DFT results

Calculations on CuH2N [P-421m] with rVV10 (remark: without LO-TO splitting) yield a maximum zone-center phonon frequency (no LO-TO splitting) of 3292 1/cm.

Calculations on monoclinic SiSn [Cm] with r²SCAN yield a min. optical phonon freq. at Γ (imag. as negative) of 51.52 1/cm.

Calculations on monoclinic SnSi₂ [C2/m] with GGA-PBEsol yield a formation energy from the elements of 0.09 eV/atom.

With r2SCAN0+SOC, we obtain for tetragonal Zn₄SSe₂Te [I4̄2m] (-3% uniaxial deformation along [001]) a theoretical smallest direct gap of 3.229 eV, a strain energy Es of 3.290 meV atom⁻¹ and an axial stress under uniaxial loading (tensile positive) of -1.453 GPa.

With GGA-PBEsol, we obtain for orthorhombic NiPtTi₂Si₂ [Pmn2₁] a formation energy from the elements of -0.99 eV/atom.

With GGA-PBEsol, we obtain for tetragonal CuK₄CsO₂Se [P4/mmm] (+1.5% uniaxial deformation along [001]) (remark: doubtful) an ε(0) of 9.3.

With AM05, we obtain for monoclinic Sn₂AuAg₃Pd₆ [Cm] a density of states within about 0.4 eV of the Fermi energy of 0.312 states/eV per atom.

With LDA, we obtain for TiTeHI [R3m] (remark: without LO-TO splitting) a maximum zone-center phonon frequency (no LO-TO splitting) of 869 1/cm.

Calculations on orthorhombic Sr₃SSe₂ [Immm] with DSH yield a theoretical bandgap energy of 3.75 eV.

With MACE-MPA-0 (machine-learned potential), we obtain for monoclinic Sn₄Sr₂Te₅S [C2/m] a mean atomic volume of 33.4 Å³/atom.

Calculations on berndtite (SnS₂) [P3̄m1] with rev-vdW-DF2 yield a mean atomic volume of 23.0 Å³/atom.

Calculations on triclinic CdZnMg₄Se₆ [P1] with GGA-PBEsol yield an electron effective mass m* of 0.16 m0.